Calculated properties

According to DFT (r2SCAN), Hf3ZrGe4Sb4 (I4mm, no. 107) has a density of 9.331 g/cm³, a mean distance to the nearest neighbour of 2.832 Å, a lattice constant a of 5.382 Å, a lattice constant c of 17.25 Å, a mean distance from Hf to its 9 nearest neighbours of 2.931 Å and a mean distance from Zr to its 9 nearest neighbours of 2.938 Å.
According to SCAN+rVV10, MoWO4Cl4 (Pm, no. 6) has a volume of 23.5 Å³ per atom.
According to DFT (LDA), LiLaSn2O6 (R3, no. 146) has a theoretical band gap of 2.41 eV.
At the DFT (PBEsol) level, 4H hexagonal Ag (+2% biaxial strain in the (0001) plane, other dimensions held) shows a lowest optical phonon at the zone centre (negative if imaginary) of 51.91 cm⁻¹.
According to PET-OMAD-S (machine-learned potential), Ni3PdIn4 (Im-3m, no. 229) has a volume of 15.6 Å³ per atom.
At the WC level, La3ZnIn2 (P4/mmm, no. 123) (+2.25% biaxial strain in the (001) plane) shows a lowest optical phonon at the zone centre (negative if imaginary) of 58.32 cm⁻¹.
According to PET-OMat-S (machine-learned potential), Ti4Pt3Cu (Pmmm) has a volume of 15.2 Å³ per atom.
At the hybrid DFT (HSE06) level, FePt2Pd (P4/mmm, no. 123) (remark: not the ground state) shows a bulk modulus of 213 GPa.
At the CHGNet 0.3.0 (machine-learned potential) level, DyMn2O6 (P-31m, no. 162) shows a volume of 11.8 Å³ per atom.
According to DFT (r2SCAN), BeAg2GeS4 (I-4) (+2.25% shear strain between [110] and [001]) has a static dielectric constant of 9.1.
According to PET-OMAD-S (machine-learned potential), V4CrFe (P4/mmm, no. 123) (remark: without LO-TO splitting) has a highest zone-center phonon of 325 cm⁻¹.
According to DFT (PBEsol), Ca2Rh3Sb (R-3m, no. 166) (remark: without LO-TO splitting) has a highest zone-center phonon of 275 cm⁻¹.